{"formula": "K3InP2", "sg": "Ibam", "case": "Ga substituting for In, 8.33% Ga", "xc": "HSE06", "unit-cell edge length a [angstrom]": 7.719, "b-axis lattice constant [angstrom]": 14.45, "cell length c [angstrom]": 6.800, "mean dopant–neighbour distance over the 4 closest atoms [angstrom]": 2.487, "per-atom volume change ΔV/V_0 [%]": -0.566}
{"formula": "K2PtAs2", "sg": "Cmcm", "case": "(100) surface, 9.5 Å film", "xc": "r²SCAN", "remark": "doubtful", "WF [eV]": 2.85}